First-principles data

- Pt5ZnP (P4/mmm): DFT (r2SCAN) magnetization M 0.00 μB/atom